DFT results

1. cesium copper oxide CsCuO (No. 63): hybrid DFT (HSE06) computed smallest direct gap 2.25 eV
2. gold tin phosphide AuSn2P2 (No. 12): the learned potential PET-MAD, at its own relaxed structure and not DFT's equilibrium volume V_0 from a machine-learned potential 24.33 A^3/atom, formation energy predicted by a machine-learning potential 0.088 eV atom⁻¹, energy above competing phases from a machine-learned potential 188 meV per atom
3. RbCr2F6 (C2/c): r2SCAN+U E_form -2.97 eV atom⁻¹
4. rubidium cobalt sulfide Rb2CoS3 (No. 12), compare: mixture: DFT-LDA LDA equilibrium volume 25.28 A^3/atom, LDA-calculated formation enthalpy ΔH_f at 0 K -0.745 eV atom⁻¹, highest LDA on-site magnetic moment 0.37 μB